Calculated properties

* triclinic Zn7Ga11Sn7P25 (P1): r2SCAN meta-GGA magnetic moment 0.00 μB per atom
* triclinic Be4In5Ir3S16 (P-1): r2SCANh magnetic moment 0.00 μB per atom
* KMg2AlS4 (I-42m): r2SCAN meta-GGA magnetic moment 0.00 μB per atom
* rhombohedral KLa2Cu2As3 (R-3m): r2SCAN meta-GGA magnetic moment 0.00 μB per atom
* monoclinic SrMgP2Se6 (Pc): r2SCAN+rVV10 magnetic moment 0.00 μB per atom
* quadruple perovskite Cu3Mn4ThO12: r2SCAN+U magnetic moment 0.55 μB per atom; vs experimental value: saturation moment per atom 0.45 μB
* orthorhombic CuAlTeS (Pnma): GGA-PBE magnetic moment 0.00 μB per atom
* CaFe2Ni3 (P6/mmm): r2SCAN meta-GGA magnetic moment 1.26 μB per atom
* cubic KPd3Si (Pm-3m): GGA-PBE magnetic moment 0.00 μB per atom
* monoclinic Lu3TaO4N2 (P21/c): HSE06 hybrid DFT magnetic moment 0.00 μB per atom
* tetragonal RbNiF4 (P4/mbm): r2SCAN+U magnetic moment 0.00 μB per atom
* CaSn2F6 (P42/m): GGA-PBE magnetic moment 0.00 μB per atom
* triclinic Sr2CoOsO6 (P-1): r2SCAN+U magnetic moment 0.00 μB per atom
* cubic Ti2H3 (Pn-3m): r2SCAN meta-GGA magnetic moment 0.00 μB per atom
* monoclinic CsAg2F7 (C2/c): r2SCAN meta-GGA magnetic moment 0.00 μB per atom
* orthorhombic Eu3Ga5 (Cmcm): GGA-PBE magnetic moment 2.60 μB per atom
* FeRhAs (Pnma): GGA-PBE magnetic moment 0.64 μB per atom
* monoclinic Zr3Nb2N6 (C2/m): r2SCAN meta-GGA magnetic moment 0.00 μB per atom
* Tl2CN2 (P-1): r2SCAN+rVV10 magnetic moment 0.00 μB per atom
* rhombohedral MnCr2O7 (R-3): r2SCAN+U magnetic moment 0.00 μB per atom
* orthorhombic BaPdS2 (Cmcm): r2SCAN+rVV10 magnetic moment 0.00 μB per atom
* monoclinic BaRh3O6 (C2/m): r2SCAN+rVV10 (remark: the magnetic order is undecided) magnetic moment 0.10 μB per atom
* hexagonal ordered GeSe0.5S0.5 (P63mc): r2SCAN+rVV10 magnetic moment 0.00 μB per atom
* trigonal Ti3VS4 (P-3m1): r2SCAN+D4 magnetic moment 0.00 μB per atom